First-principles data

crystal & symmetry & theory & result \\
\hline
SrAuIn$_4$ & Cmcm & r2SCAN & resistivity times mean free path along worst axis 23.5 ×10⁻¹⁶ Ω m² \\
Nb$_2$Ni$_2$GeSi & Pmc2$_1$ & r2SCAN & mean Bader basin volume (Nb) 14.0 Å³; mean Bader basin volume (Ni) 12.5 Å³; mean Bader basin volume (Ge) 15.6 Å³; mean Bader basin volume (Si) 13.9 Å³ \\
Ni$_2$AlSi$_3$ & C222$_1$ & r2SCAN & mean Bader basin volume (Ni) 14.8 Å³; mean Bader basin volume (Al) 5.2 Å³; mean Bader basin volume (Si) 14.2 Å³ \\
LiNi$_2$AtO$_6$ & R3 & r2SCAN+U & hole mass (in the ab plane) 8.8 m_e; hole mass (along c) 14 m_e \\
γ-Ni$_{31}$Si$_{12}$ & - & r2SCAN & mean Bader charge (Ni) -0.20 e; mean Bader charge (Si) 0.51 e \\
Li$_2$CeMgSe$_4$ & P2/m & r2SCAN & mean electron effective mass 35.00 electron masses \\
Ag$_5$InSn & C2/c & r2SCAN & computed band gap 0.00 eV \\
RbSmMo$_2$O$_8$ & Pbcn & r2SCAN & electrons per atom (filled shells, O 2p) 4.8; band centre from the valence band top (filled shells, O 2p) -1.92 eV \\
LaCoCuAl$_5$ & Imm2 & r2SCAN & interband ε2 (0.5 eV) 43; interband ε2 (0.75 eV) 41; interband ε2 (1 eV) 27; interband ε2 (1.25 eV) 22; interband ε2 (1.5 eV) 22; interband ε2 (2 eV) 24 \\
Li$_3$LaY$_2$Te$_6$ & C2/m & r2SCAN+rVV10 shifted to the HSE06 gap & refractive index at 589 nm (perpendicular to the ab plane) 2.99; refractive index at 589 nm (along b) 3.17; refractive index at 589 nm (along a) 3.17 \\
Y$_3$PdZn$_8$ & R3m & r2SCAN & electrons per atom (filled shells, Y 4d) 2.7; band centre from the Fermi level (filled shells, Y 4d) -2.08 eV; electrons per atom (filled shells, Pd 4d) 9.4; band centre from the Fermi level (filled shells, Pd 4d) -2.99 eV; electrons per atom (filled shells, Zn 3d) 10; band centre from the Fermi level (filled shells, Zn 3d) -7.53 eV \\
MnSbTe$_2$I & C2/m & r2SCAN+rVV10 & formation energy -0.41 eV per atom \\
In$_6$IrSe$_2$S & P1 & r2SCAN+rVV10 & electrons per atom (filled shells, In 5s) 1.3; band centre from the Fermi level (filled shells, In 5s) -5.18 eV; electrons per atom (filled shells, In 5p) 1.6; electrons per atom (filled shells, Ir 5d) 8.2; band centre from the Fermi level (filled shells, Ir 5d) -2.52 eV; electrons per atom (filled shells, Se 4p) 4.5 \\
Tl$_3$Np$_3$ZrS$_8$ & R-3m & r2SCAN+rVV10 & electron mass (in the ab plane) 0.36 m_e; electron mass (along c) 8.9 m_e \\
BaInBi & Pnma & r2SCAN+rVV10 & quadrupole coupling size (In) 116 MHz; highest NQR line (In) 19.3 MHz; field gradient Vzz (Bi) -30.6 ×10²¹ V/m²; field gradient's asymmetry (Bi) 0.81; quadrupole coupling size (Bi) 312 MHz; highest NQR line (Bi) 49.1 MHz \\
La$_2$YAg$_3$ & P4/mmm & r2SCAN & mean Bader basin volume (La) 25.0 Å³; mean Bader basin volume (Y) 17.3 Å³; mean Bader basin volume (Ag) 30.3 Å³ \\
TbNi3Ga2 & P6/mmm & r2SCAN & resistivity times mean free path along worst axis 40.8 ×10⁻¹⁶ Ω m² \\
SiH$_2$Se & Pnna & r2SCAN+rVV10 & hole mass (along b) 0.63 m_e; hole mass (along a) 1.1 m_e; hole mass (along c) 2.1 m_e \\
Y$_3$Ag$_4$AsS$_8$ & R-3m & r2SCAN & nearest neighbours (As–S) 2.64 Å; nearest neighbours (Y–S) 2.72 Å; nearest neighbours (Ag–S) 2.77 Å \\
GdAt$_2$Cl & C2/m & r2SCAN+rVV10 & Neel temperature 1.4 K; mean field temperature 5.0 K; Curie Weiss temperature -5.6 K; magnon bandwidth 0.34 meV; fastest magnon speed 0.16 km/s \\
Fr$_2$PuO$_2$Cl$_4$ & C2/m & r2SCAN+rVV10 shifted to the HSE06 gap & refractive index at 589 nm (at 47° from a) 1.80; refractive index at 589 nm (at 36° from c) 1.81; refractive index at 589 nm (along b) 1.83 \\
C$_8$H$_3$F$_2$NO & P2$_1$2$_1$2$_1$ & r2SCAN+rVV10 & distance to the next valence band 0.00 eV \\
ordered AuIn$_{1.5}$Al$_{0.5}$ & P-4m2 & r2SCAN & unscreened plasma energy of free electrons 7.38 eV; least unscreened plasma energy over polarisations 7.24 eV; lowest plasmon 10.75 eV; sunlight absorbed by an opaque piece 27 %; daylight through a 10 nm film 16 %; width of hyperbolic range 0.00 eV \\
Y2CuGe4O12 & P-1 & r2SCAN & energy above hull 25 meV/atom; cohesive energy 5.53 eV/atom; density 4.79 g/cm³ \\
LiTl(BF$_4$)$_2$ & R-3 & HSE06 & computed band gap 7.18 eV \\
Rb$_2$ZnSnCl$_6$ & P1 & r2SCAN+rVV10 & distance to the next valence band 1.25 eV \\
Y$_2$ScGaN & P4/mmm & r2SCAN & interband ε2 (0.5 eV) 0.01; interband ε2 (0.75 eV) 0.41; interband ε2 (1 eV) 3.1; interband ε2 (1.25 eV) 15; interband ε2 (1.5 eV) 21; interband ε2 (2 eV) 30 \\
C$_6$H$_4$N$_2$S$_3$ & Cc & r2SCAN+rVV10 & bulk over shear modulus 1.78; longitudinal sound speed 3.54 km/s; transverse sound speed 2.00 km/s; mean sound speed 2.23 km/s; Debye temperature 285 K; minimum lattice thermal conductivity 0.78 W/(m K) \\
LuPt$_2$Si$_2$ & P4/nmm & r2SCAN & resistivity times mean free path along worst axis 18.2 ×10⁻¹⁶ Ω m² \\
ScMgPd$_2$Al$_2$ & P-3m1 & r2SCAN & permittivity at 633 nm (ε1) -8.8; permittivity at 633 nm (ε2) 10 \\
ZrNi2Ir & Pmmn & r2SCAN & formation energy -0.52 eV per atom \\
Eu$_2$SF$_2$ & P-3m1 & r2SCAN & effective density of valence states at 300 K 2.7e+21 per cm³; distance to the next valence band of its spin 0.00 eV \\